First-principles data

r²SCAN run on La2Sb (lanthanum antimonide) in P4/nmm, no. 129, neutral missing lanthanum atom (5-fold site), simulation box of 24 atoms finished: density of states within about 0.4 eV of the Fermi level = 1.029 states/eV per atom